First-principles data

| formula | space group | system | method | remark | result |
|---|---|---|---|---|---|
| barium cadmium tantalate | P3̄m1, trigonal | Ta vacancy | DD-RSH-CAM | further charges may be stable | ε(+1/0) − Ev 1.97 eV; Ec − ε(+1/0) 4.32 eV; ε(0/-1) − Ev 2.37 eV; Ec − ε(0/-1) 3.92 eV; ε(-1/-5) − Ev 3.32 eV; Ec − ε(-1/-5) 2.97 eV |
| aluminum arsenide | - | As interstitial | r2SCAN with HSE06 band edges | further charges may be stable | ε(+3/+1) − Ev 0.17 eV; Ec − ε(+3/+1) 1.92 eV; ε(0/-1) − Ev 1.15 eV; Ec − ε(0/-1) 0.95 eV |
| Sr2MgH6 | P-3m1 | Mg on Sr's site | HSE06 hybrid DFT | further charges may be stable | ε(+2/0) − Ev 1.11 eV; Ec − ε(+2/0) 2.61 eV; ε(0/-2) − Ev 3.27 eV; Ec − ε(0/-2) 0.45 eV |
| 4H-SiC | P63mc | Ga on Si's site next to a vacancy of Si | r2SCAN meta-GGA | Ga_Si–v_Si(0) can rearrange into a lower defect; Ga_Si–v_Si(-1) can rearrange into a lower defect; Ga_Si–v_Si can rearrange into a lower defect | ε(0/-1) − Ev 0.43 eV |
| HfO2 | Pca21 | Ti on Hf's site next to a vacancy of O | HSE06 hybrid DFT | - | ε(-2/-4) − Ev 5.60 eV; Ec − ε(-2/-4) 0.49 eV |
| Sr₂ZnP₂ | Ibam, orthorhombic | P interstitial | r2SCAN+rVV10 with HSE06 band edges | - | ε(+1/-1) − Ev 0.67 eV; Ec − ε(+1/-1) 0.73 eV |
| Na₃Tm₂InSe₆ | C2/m, monoclinic | In vacancy | HSE06 hybrid DFT | 4f levels left out | ε(-1/-3) − Ev 1.07 eV; Ec − ε(-1/-3) 1.14 eV |
| Mg2CdS3 | Fdd2 | F on S's site, site 16b at 0.01 0.08 0.88 | HSE06 hybrid DFT | - | ε(+1/-1) − Ev 2.73 eV; Ec − ε(+1/-1) 0.84 eV |